DFT results

Within DFT (r2SCAN), lanthanum aluminium oxide in #160 (at the lattice parameters of InAlO3) is found to have a mean distance to the nearest neighbour of 1.863 Å and a mean distance from the La site to its 6 nearest neighbours of 2.251 Å.

Within DFT-PBEsol, WSiC2 in #156 (-1.5% [11-20] uniaxial strain, lateral dimensions fixed) is found to have a mean distance to the nearest neighbour of 1.923 Å, a shortest distance from W to its first shell of neighbours of 2.007 Å and a longest distance from W to its first shell of neighbours of 2.121 Å.

ordered HgS0.625Se0.375 in #156 (+1.6% [0001] uniaxial strain, lateral dimensions fixed) was studied in DFT-PBEsol, where its mean distance to the nearest neighbour equals 2.582 Å, its shortest distance from Hg to its first shell of neighbours equals 2.552 Å and its longest distance from Hg to its first shell of neighbours equals 2.679 Å.

Within DFT (LDA), yttrium hafnate in #227 (at the lattice parameters of Y2Ru2O7) is found to have a mean distance to the nearest neighbour of 2.044 Å and a mean distance from the Hf site to its 6 nearest neighbours of 2.000 Å.

Within DFT-PBEsol, RbLiTa2O6 in #155 (at the lattice parameters of KLiTa2O6) is found to have a mean distance to the nearest neighbour of 2.076 Å and a mean distance from the Rb site to its 12 nearest neighbours of 2.783 Å.

Within DFT-PBEsol, Rb2SBr3I3 in R3m (+4.5% shear strain between [0001] and [1-100]) is found to have a mean distance to the nearest neighbour of 2.832 Å, a shortest distance from I to its first shell of neighbours of 2.667 Å and a longest distance from I to its first shell of neighbours of 2.668 Å.

Within DFT-PBEsol, Cr2Tl in #139 (+1.5% [001] uniaxial strain, lateral dimensions fixed) is found to have a mean distance to the nearest neighbour of 2.544 Å, a shortest distance from Tl to its first shell of neighbours of 2.864 Å and a longest distance from Tl to its first shell of neighbours of 3.032 Å.

Hf2GeTiO8 in #111 (at the lattice parameters of Hf2ZrTiO8) was studied in DFT-PBEsol, where its mean distance to the nearest neighbour equals 1.917 Å and its mean distance from the Ge site to its 8 nearest neighbours equals 2.212 Å.

Within DFT-PBE, Ru4GeSi3 in P21 (on the lattice of Co4GeSi3) is found to have a mean distance to the nearest neighbour of 2.319 Å and a mean distance from the Ru site to its 13 nearest neighbours of 2.564 Å.

ordered Hf0.5Zr0.5O2 in #115 (+2% [100] uniaxial strain, lateral dimensions fixed) was studied in DFT-PBE, where its mean distance to the nearest neighbour equals 2.082 Å, its shortest distance from Zr to its first shell of neighbours equals 2.074 Å and its longest distance from Zr to its first shell of neighbours equals 2.097 Å.

Within rVV10, h-BN in P63/mmc (+2.4% biaxial strain in the (0001) plane, other dimensions held) is found to have a mean distance to the nearest neighbour of 1.489 Å, a shortest distance from B to its first shell of neighbours of 1.489 Å and a longest distance from B to its first shell of neighbours of 1.489 Å.

Within DFT-PBEsol, lead zirconate titanate 50/50 in #38 (+2% [100] uniaxial strain, lateral dimensions fixed) is found to have a mean distance to the nearest neighbour of 2.036 Å, a shortest distance from Pb to its first shell of neighbours of 2.419 Å and a longest distance from Pb to its first shell of neighbours of 3.018 Å.

Within DFT-PBE, PbFe2O4 in #9 ([010], [001] shear strain component = +2.25%) is found to have a mean distance to the nearest neighbour of 1.924 Å, a shortest distance from O to its first shell of neighbours of 1.841 Å and a longest distance from O to its first shell of neighbours of 1.883 Å.

Within PBE+D3(BJ), ZrSn4S10 in #164 (+1.6% biaxial strain in (0001), no Poisson relaxation) is found to have a mean distance to the nearest neighbour of 2.593 Å, a shortest distance from Zr to its first shell of neighbours of 2.576 Å and a longest distance from Zr to its first shell of neighbours of 2.576 Å.

Within DFT-PBE, CaIr2 in #227 (at the lattice parameters of SrIr2) is found to have a mean distance to the nearest neighbour of 2.898 Å and a mean distance from the Ca site to its 16 nearest neighbours of 3.249 Å.

HgMnF4 in P-43m (on the lattice of InMnF4) was studied in DFT-PBEsol, where its mean distance to the nearest neighbour equals 1.974 Å and its mean distance from the Hg site to its 4 nearest neighbours equals 2.198 Å.